Simulation summary

the cesium lead iodide CsPbI₃ [P4/mbm] was studied in r²SCAN, where its calculated smallest direct gap equals 1.710 eV.
Within PBEsol, the indium telluride In₂Te₅ [I4/m] (+0.75% [001] uniaxial strain) (remark: doubtful) is found to have a mean electronic relative permittivity of 16.16 and a long-wavelength refractive index (mean over directions) of 4.020.
Pb2ZrSnO6 [Amm2] was studied in PET-OMAD-S (machine-learned potential), where its energy relative to the Imm2 order equals 14.16 meV/atom.
Within PBEsol+D3(BJ), the lithium silver copper antimonide Li₄AgCuSb₂ [R3m] (remark: doubtful: it includes the strain energy of another functional's geometry) is found to have an energy of formation of -0.46 eV/atom.
Within PBE+D3(BJ), GeSiC2 [P-6m2] (+0.75% biaxial strain in the (0001) plane) is found to have a calculated band gap of 1.28 eV.
ordered Sc₀.₈₇₅In₀.₁₂₅N [Cmmm] was studied in PBE (remark: doubtful: it includes the strain energy of another functional's geometry), where its energy of formation equals -1.67 eV/atom.
Li3ScAs2Mo2O14 [P-1] (on the lattice of Li3AlAs2Mo2O14) was studied in PBE (remark: doubtful), where its hole mass (harmonic mean over directions) equals 3.791 m_e.
the manganese palladium silver oxide Mn₂PdAg₃O₆ [C2/m] was studied in PBE+U, where its largest spin moment on one atom equals 3.900 μB.
the indium gallium aluminum phosphide InGaAlP₃ [P3m1] (+1% (101̄0) biaxial strain) was studied in GFN1-xTB (tight binding), where its volume equals 23.4 Å³/atom.
Hf3CN2 [Fmmm] was studied in r²SCAN, where its density of states within about 0.4 eV of the Fermi level equals 0.212 states/eV per atom.
the yttrium scandium aluminum nitride YSc₂AlN₄ [Cm] (Cm configuration, 54% heteroatomic pairs) was studied in SCAN, where its calculated band gap equals 0.78 eV.
LaOI [P4/nmm] was studied in PBE (remark: doubtful), where its hole mass (harmonic mean over directions) equals 0.754 m_e.
ordered In₀.₅Ga₀.₅N [Cm] (-0.75% (010) biaxial strain) was studied in MACE-MPA-0 (machine-learned potential), where its energy relative to the unstrained cell equals 1.249 meV/atom and its mean in-plane stress, positive in tension equals -1.944 GPa.
Within SevenNet-0 (machine-learned potential), the sodium gold copper phosphide Na₄AuCuP₂ [C2/m] is found to have a lowest optical phonon at the zone centre (negative if imaginary) of 67.73 cm⁻¹.
Within PBE, ZnAl2O4 spinel [Fd-3m] is found to have a shear modulus (Hill average) of 99.44 GPa, a Young's modulus (Hill average) of 253.7 GPa, an elastic constant C11 of 273.4 GPa, an elastic constant C12 of 146.2 GPa and an elastic constant C44 of 134.1 GPa. When it is measured, the shear modulus is 95.1 GPa (gahnite, Voigt-Reuss-Hill average, Brillouin scattering), the Young's modulus is 242 GPa (spinel, ceramic, fully dense), the C11 is 295 GPa (spinel, single crystal, 298 K, Brillouin scattering), the C12 is 163 GPa (spinel, single crystal, 298 K, Brillouin scattering) and the C44 is 139 GPa (spinel, single crystal, 298 K, Brillouin scattering).
NSiTi₂ [R3̄m] ((112̄0)-plane biaxial strain: +2.25%, cell clamped out of plane) was studied in TPSS, where its density of states within about 0.2 eV of the Fermi level equals 0.681 states/eV per atom and its mean Fermi velocity equals 3.905 10⁵ m/s.
the tungsten hafnium silicide WHfSi₂ [P6̄m2] was studied in PBE, where its density of states within about 0.2 eV of the Fermi level equals 0.457 states/eV per atom, its mean Fermi velocity equals 4.319 10⁵ m/s, its shear modulus (Hill average) equals 75.49 GPa, its Young's modulus (Hill average) equals 195.2 GPa, its elastic constant C11 equals 209.6 GPa and its elastic constant C12 equals 85.99 GPa.
Within LDA, Li2In2SSe3 [C2] is found to have a mean distance from the Li site to its 4 nearest neighbours of 2.457 Å.
the calcium selenide CaSe₂ [I4/mmm] (+2% [001] uniaxial strain) was studied in rVV10, where its energy relative to the unstrained cell equals 1.167 meV/atom and its uniaxial stress, positive in tension equals 0.667 GPa.
the tin zinc oxide SnZnO₂ [P4mm] was studied in PBE+D3(BJ) (remark: without LO-TO splitting), where its top optical phonon equals 513 cm-1.
Within TPSS, SnSiO4 [Pc] (+2% biaxial strain in the (001) plane, other dimensions held) is found to have a mean electron mass of 0.62 m_e.
pyrochlore Mn₂O₇Sb₂ was studied in PBE+U, where its net moment equals 0.00 μB/atom.
Within PBEsol, the indium gallium oxide InGaO₃ [R3c] is found to have an energy of formation of -1.79 eV/atom.
Within PBEsol, ordered In₀.₂Ga₀.₈As₀.₄Sb₀.₆ [I4̄m2] (+0.8% (001) biaxial strain) is found to have a lattice constant a of 4.299 Å, a lattice constant c of 29.76 Å, a density of 5.486 g/cm³, a mean distance to the nearest neighbour of 2.582 Å, a shortest distance from Ga to its first shell of neighbours of 2.526 Å and a longest distance from Ga to its first shell of neighbours of 2.636 Å.
MnPS3 [C2/m] (+3% biaxial strain in the (001) plane) was studied in rev-vdW-DF2, where its net moment equals 0.00 μB/atom.
WC-type MoN (+2.4% (0001) biaxial strain) was studied in r²SCAN, where its lattice constant a equals 2.930 Å, its lattice constant c equals 2.802 Å, its density equals 8.764 g/cm³, its mean distance to the nearest neighbour equals 2.197 Å, its shortest distance from N to its first shell of neighbours equals 2.197 Å and its longest distance from N to its first shell of neighbours equals 2.197 Å. Experiment gives unstrained MoN (WC type, P-6m2) a = 2.86, c = 2.804 Å. Experiment gives unstrained MoN (hexagonal) a density of 9.18 g/cm³ (theoretical density).
GeMgN₄Sn₂ [C2] (+3% [001]/[010] shear strain) was studied in MACE-MPA-0 (machine-learned potential), where its energy relative to the unstrained cell equals 1.195 meV/atom and its shear stress equals 0.847 GPa.
CsYHf2O6 [P4/mmm] was studied in PBE, where its lattice constant a equals 4.135 Å, its lattice constant c equals 8.265 Å, its density equals 7.928 g/cm³ and its mean distance to the nearest neighbour equals 2.215 Å.
Within GW (G0W0@PBE), the lanthanum gallium telluride LaGaTe₃ [P3m1] is found to have a calculated smallest direct gap of 0.576 eV.
Within r²SCAN, the magnesium cadmium zinc oxide Mg₂CdZn₃O₆ [P3m1] is found to have a calculated smallest direct gap of 1.760 eV.
tetragonal InLiO₂ (+3.6% (001) biaxial strain) was studied in PBEsol, where its static permittivity equals 30.9.
Within r²SCAN, a two-dimensional crystal of magnesium oxide MgO is found to have an ionization energy of 5.19 eV.